Calculated properties

Q: What does harmonic transition-state theory on rev-vdW-DF2 give for the reaction HfCpCl3* + SiCl3* → HfCpCl2* + SiCl4* on Si-terminated HfSi(210) (axes b < c < a) (remark: this method missed its lab check on barriers; a lower minimum than the products' lies just after the saddle)?
A: The log10 of the reverse rate coefficient in s⁻¹ per surface site at 300 °C, for unit coverages of the reacting species is 13.1.

Task: estimate the harmonic transition-state theory on optB88-vdW//rev-vdW-DF2 result for the reaction SiH3Cl* → SiH3* + Cl* on Si-terminated MnP-type RhSi(011) (axes b < a < c) precovered with 4.4 CH2CHCH2 per nm² (in-plane cell area 1.58 nm²) (remark: the same calculation in rev-vdW-DF2 missed its lab check on clean surfaces' barriers; the layer rearranges into a higher form than its reference, and a lower one may exist; the path may rise further; only an estimate, as no saddle converged).
Answer: log10 of the reverse rate coefficient in s⁻¹ per surface site at 300 °C, for unit coverages of the reacting species 0.5 and log10 of the reactive sticking coefficient at 300 °C, neglecting site blocking by the layer -12.7

Q: What does harmonic transition-state theory on RPBE//rev-vdW-DF2 give for the reaction AlCpI* → AlI* + (Cp)* on Al/Cu-terminated η2-CuAl(001) (axes b < c < a) (remark: the saddle has no imaginary mode on a rigid slab)?
A: The log10 of the reverse rate coefficient in s⁻¹ per surface site at 300 °C, for unit coverages of the reacting species is 5.6.

Q: What does harmonic transition-state theory on RPBE//rev-vdW-DF2 give for the I-transfer step from adsorbed CH₂CH₂I to the Ru(0001) surface, CH₂CH₂I* → C₂H₄* + I* (remark: no saddle, as the path falls straight to the products; a reactant or product has no intact minimum)?
A: The log10 of the reverse rate coefficient in s⁻¹ per surface site at 300 °C, for unit coverages of the reacting species is -5.1.

Task: estimate the harmonic transition-state theory on optB88-vdW//rev-vdW-DF2 result for the reaction Si3H8* → SiH3SiH2* + SiH3* on Si-terminated NiSi2(111) precovered with 5.2 CH2CHCH2 per nm² (1.15 nm² cell) (remark: the same calculation in rev-vdW-DF2 missed its lab check on clean surfaces' barriers; the surface itself rearranges; the layer rearranges into a higher form than its reference, and a lower one may exist; the layer has a lower arrangement that the search missed; the search may have missed a lower arrangement of the layer; no saddle, and the path may rise further).
Answer: log10 of the reverse rate coefficient in s⁻¹ per surface site at 300 °C, for unit coverages of the reacting species -4.2

Q: What does harmonic transition-state theory on optB88-vdW//rev-vdW-DF2 give for H₂* → 2 H* on acac-precovered Mo(321) (2.4 acac/nm²) (1.67 nm² cell, acac: acetylacetonate) (remark: the same calculation in rev-vdW-DF2 missed its lab check on clean surfaces' barriers)?
A: The log10 of the reverse rate coefficient in s⁻¹ per surface site at 300 °C, for unit coverages of the reacting species is 3.7 and the log10 of the reactive sticking coefficient at 300 °C, neglecting site blocking by the layer is 0.0.

Q: What does harmonic transition-state theory on optB88-vdW//rev-vdW-DF2 give for Rh(cyclohexa-1,3-diene)_ads → Rh(cyclo[CH₂CHCHCHCHCH])_ads + H_ads on the (211) facet of rhodium (chd: 1,3-cyclohexadiene) (remark: the same calculation in rev-vdW-DF2 missed its lab check on barriers; an adsorbate's ring lies on the surface, and has nearly left its metal)?
A: The log10 of the reverse rate coefficient in s⁻¹ per surface site at 300 °C, for unit coverages of the reacting species is 6.5.

Task: estimate the harmonic transition-state theory on r2SCAN+rVV10//rev-vdW-DF2 result for *Al(C₂H₅)₃F → *Al(C₂H₅)₃ + *F on the Al/Ru-terminated RuAl(110) facet (remark: the same calculation in rev-vdW-DF2 missed its lab check on barriers; the slab's lower magnetic state isn't used).
Answer: log10 of the reverse rate coefficient in s⁻¹ per surface site at 300 °C, for unit coverages of the reacting species 12.1

Q: What does harmonic transition-state theory on RPBE//rev-vdW-DF2 give for the reaction Ir(CH2CHCHCH2)(Cp)* → Ir(CH2CHCHCH)(Cp)* + H* on Ir(100)?
A: The log10 of the reverse rate coefficient in s⁻¹ per surface site at 300 °C, for unit coverages of the reacting species is -20.8 and the log10 of the reactive uptake coefficient per gas-surface collision at T = 300 °C is -11.9.

Q: What does harmonic transition-state theory on rev-vdW-DF2 give for the reaction CpH* → (Cp)* + H* on Ni-terminated δ-Ni2Si(100) (axes b < a < c) precovered with 15.3 Si per nm² (1.05 nm² cell) (remark: this method missed its lab check on clean surfaces' barriers; the surface itself rearranges)?
A: The log10 of the reverse rate coefficient in s⁻¹ per surface site at 300 °C, for unit coverages of the reacting species is 5.5.

Q: What does harmonic transition-state theory on RPBE//rev-vdW-DF2 give for the reaction Si2H6* → 2 SiH3* on Si-terminated C54-TiSi2(111) precovered with 5.9 I per nm² (in-plane cell area 1.36 nm²) (remark: the surface itself rearranges; the layer has a lower arrangement that the search missed; the saddle has no imaginary mode on a rigid slab; the layer rearranges into a higher form than its reference, and a lower one may exist)?
A: The log10 of the reverse rate coefficient in s⁻¹ per surface site at 300 °C, for unit coverages of the reacting species is -2.1.

Task: estimate the harmonic transition-state theory on RPBE//rev-vdW-DF2 result for the reaction Si3H8* → SiH3SiH2* + SiH3* on Si-terminated tetragonal WSi2(112) precovered with 14.5 Si per nm² (1.24 nm² cell) (remark: an adsorbed state may be short-lived; the surface itself rearranges; the layer rearranges into a lower form than its reference; the search may have missed a lower arrangement of the layer).
Answer: log10 of the reverse rate coefficient in s⁻¹ per surface site at 300 °C, for unit coverages of the reacting species -10.6

Task: estimate the harmonic transition-state theory on rev-vdW-DF2 result for the reaction Br2* → 2 Br* on Al-terminated γ-TiAl(110) (remark: this method missed its lab check on barriers; no saddle, as the path falls straight to the products; a reactant or product has no intact minimum).
Answer: log10 of the reverse rate coefficient in s⁻¹ per surface site at 300 °C, for unit coverages of the reacting species -6.9

Q: What does harmonic transition-state theory on RPBE//rev-vdW-DF2 give for the reaction Ni(tmeda)Cl* + Al(CH3)2Cl2* → Ni(tmeda)(CH3)Cl* + Al(CH3)Cl2* on Al-terminated NiAl(100) (tmeda: tetramethylethylenediamine) (remark: a bond is so stretched that an adsorbate may be little more than its pieces)?
A: The log10 of the reverse rate coefficient in s⁻¹ per surface site at 300 °C, for unit coverages of the reacting species is -6.8.

Task: estimate the harmonic transition-state theory on RPBE//rev-vdW-DF2 result for the reaction Mo(PF3)* → Mo* + PF3* on Mo/Si-terminated tetragonal MoSi2(110) (remark: the saddle has no imaginary mode on a rigid slab).
Answer: log10 of the reverse rate coefficient in s⁻¹ per surface site at 300 °C, for unit coverages of the reacting species 11.8

Q: What does harmonic transition-state theory on rev-vdW-DF2 give for the elementary step RuCl₄* → RuCl₃* + Cl* on RuSi(110) (CsCl structure, Ru/Si termination) precovered with 14.4 Si nm⁻² (in-plane cell area 0.97 nm²) (remark: this method missed its lab check on clean surfaces' barriers; the surface itself rearranges; the layer rearranges into a higher form than its reference, and a lower one may exist; an adsorbed state may be short-lived; no saddle was found on the path; further bonds break past the saddle)?
A: The log10 of the reverse rate coefficient in s⁻¹ per surface site at 300 °C, for unit coverages of the reacting species is -27.1.